DFT results

At the transition-state theory on RPBE//r²SCAN+rVV10 level, the etch step (*Si)2SiF2 + HF(g) → (*Si)SiF3 + *SiH (HF breaking the Si-Si back bond; once the site has reacted with 1 HF) on Si(100)-(2×1), with one H on each dimer atom (1.18 nm² cell) (remark: r2SCAN+rVV10 missed its lab check on barriers) shows a log10 of the pseudo-first-order rate constant in s⁻¹ per free site, from the gas at 1 Torr and 25 °C of -21.8, a log10 of the pseudo-first-order rate constant in s⁻¹ per free site, from the gas at 1 Torr and 250 °C of -11.2 and a log10 of the pseudo-first-order rate constant in s⁻¹ per free site, from the gas at 1 Torr and 600 °C of -5.5.
According to transition-state theory on HSE06-D3(BJ)//r²SCAN+rVV10, the ligand transfer F* + Al(CH3)3 → CH3* + AlF(CH3)2, which hands CH3 to a top Si atom (originally bonded to 3 O and 1 F) on α-cristobalite SiO2(101) with 4.9 F per nm² (1.63 nm² cell) (remark: r2SCAN+rVV10 missed its lab check on barriers; a higher saddle may lie on the way) has a log10 of the pseudo-first-order rate constant in s⁻¹ per free site, from the gas at 1 Torr and 150 °C of -2.9, a log10 of the pseudo-first-order rate constant in s⁻¹ per free site, from the gas at 1 Torr and 250 °C of -2.4, a log10 of the pseudo-first-order rate constant in s⁻¹ per free site, from the gas at 1 Torr and 350 °C of -2.1, a log10 of the surface reaction rate constant in s⁻¹ at 150 °C, from the adsorbed state of 3.7, a log10 of the surface reaction rate constant in s⁻¹ at 250 °C, from the adsorbed state of 5.1 and a log10 of the surface reaction rate constant in s⁻¹ at 350 °C, from the adsorbed state of 6.1.
According to transition-state theory on rev-vdW-DF2//r²SCAN+rVV10, the reaction SiH3Cl(g) → SiH3* + Cl* (dissociative adsorption; SiH3 goes to the Ge atom and Cl to the Si atom) at neighbouring atoms of two dimers in one row (bare Si and bare Ge) on otherwise H-covered Si(001) with a (2×1) reconstruction (2.36 nm² supercell) (remark: r2SCAN+rVV10 missed its lab check on barriers) has a lg(r/s⁻¹) per free surface site, gas → TS, 1 Torr, 400 °C of 4.0, a lg(r/s⁻¹) per free surface site, gas → TS, 1 Torr, 600 °C of 3.6, a lg(r/s⁻¹) per free surface site, gas → TS, 1 Torr, 800 °C of 3.4, a lg(r/s⁻¹) per free surface site, gas → TS, 1 Torr, 1000 °C of 3.3, a log10 of the surface reaction rate constant in s⁻¹, starting from the adsorbed state, at 400 °C of 10.3 and a log10 of the surface reaction rate constant in s⁻¹, starting from the adsorbed state, at 600 °C of 10.9.